Calculated properties

## ordered Cd0.5Mg0.5Se0.5Te0.5 (Pmn2_1), in the unit cell of HgMgSeTe
GGA-PBEsol results
transverse speed of sound in a polycrystal: 1.744 km/s
elastic Debye temperature: 187.2 K

## Na2Y2SbCl5 (I4/mmm), 1 GPa
GW (G0W0 from HSE06) results
calculated band gap: 1.35 eV

## Ba3InO4F (I4/mcm)
GGA-PBEsol results
mean electron mass: 0.43 electron masses

## calcium copper oxide Ca3Cu2O5 (Immm)
PBEsol+DMFT results
remark: doubtful: the run may have ended in a false, metastable or unconverged electronic or spin state
largest lasting moment of a d shell in the paramagnet: 0.565 μB
largest instantaneous moment of a d shell: 0.868 μB